First-principles data

tetragonal MoTa<sub>5</sub>W<sub>2</sub> in P4/mmm, No. 123 by PET-OMat-S (machine-learned potential) => mixing energy relative to WMo<sub>3</sub> and WTa<sub>3</sub> in the Fm-3m structure -63.20 meV per atom